Within GGA-PBE, ordered PbS0.5Se0.5 (space group R-3m, No. 166) (at 0.5 GPa) is found to have a lowest Γ-point phonon frequency excluding acoustic modes (imaginary reported as negative) of 56.40 1/cm.
Within SevenNet-0 (machine-learned potential), TaNbO4 (space group Cmmm) is found to have a lowest Γ-point phonon frequency excluding acoustic modes (imaginary reported as negative) of 65.43 1/cm.
Within rev-vdW-DF2, zinc-blende InP (space group F-43m) (-2% biaxial strain in the (001) plane) is found to have a lowest Γ-point phonon frequency excluding acoustic modes (imaginary reported as negative) of 293.7 1/cm.
Ag2H2OTe (space group Pm) was studied in GGA-PBEsol, where its lowest Γ-point phonon frequency excluding acoustic modes (imaginary reported as negative) equals -29.92 1/cm.